First-principles data

With PBE, we obtain for Pt3Zn3Ga2 (space group Pm) a V/N of 15.2 Å3/atom.

Calculations on ZrVCSn (space group Pmm2) with LAK (remark: doubtful: it includes the strain energy of another functional's geometry) yield a ΔE<sub>f</sub> of 0.63 eV per atom.

With r²SCAN, we obtain for Ag<sub>3</sub>Au<sub>2</sub>InSn<sub>2</sub> (space group Pm, No. 6) (ε_[001] = -0.8%, uniaxial) a largest Ag–ligand distance in the first coordination shell of 3.281 Å and an average strain perpendicular to the loading direction of 0.318 %.

Calculations on HgSO<sub>4</sub> (space group F-43m, No. 216) (at 6 GPa) with PBE yield a calculated minimum vertical band gap of 2.581 eV.